DFT results

Q: What does r2SCAN give for an O atom (bonded to 2 In and 2 Zn; to 2 In and 1 Zn without the defect; 1.58 Å from the defect) at an O vacancy (charge +2; the missing O was bonded to 2 In and 1 Zn; nearest metals Zn at 1.5 Å, In at 2.1 Å, Zn at 2.7 Å, In at 2.9 Å and Zn at 3.1 Å) in amorphous In-Zn oxide (In:Zn = 2:1) (remark: such values missed their lab check; a learned potential made the glass; the sign means little, as η is near 1)?
A: The NQCC C_Q for ¹⁷O is 3.92 MHz and the quadrupolar asymmetry parameter η_Q is 0.98.

Q: What does HSE06 give for a Pd interstitial in rhombohedral Bi2Se3 [R-3m] (remark: a lower state may be missing; spin-orbit coupling matters here, and is left out; less sure for a partly filled d or f shell; a charge may not be stable; this method missed its lab check)?
A: The (3+/2+) thermodynamic transition level above the valence band edge is 0.03 eV, the (3+/2+) thermodynamic transition level below the conduction band edge is 0.81 eV, the (2+/+) thermodynamic transition level above the valence band edge is 0.19 eV and the (2+/+) thermodynamic transition level below the conduction band edge is 0.64 eV.

Task: estimate the PBEsol on r²SCAN geometries result for Nb_i in amorphous W4N (relaxation started from the biggest holes in the network, averaged over sites) (remark: not checked against measurements; a learned potential made the glass).
Answer: E_sol vs. bulk Nb 0.16 eV

Task: estimate the r²SCAN+rVV10 result for the reaction La-O + HF → La-F + H-O of one molecule with one La-O bond in amorphous-phase La2Hf2O7 (one La–O bond (2.43 Å, chosen for a low saddle-point energy), La under attack 5-fold coordinated by O, leaving O shared by 1 Hf and 2 La at 118° and 129° to the bond) (remark: this method missed its lab check on reaction energies; a learned potential made the glass; other bonds change too; the search is unsure in glasses with a metal; the molecule falls apart with no barrier; the attacked bond doesn't fully break).
Answer: energy of reaction from the separated gas molecule and glass, negative when energetically favored -1.92 eV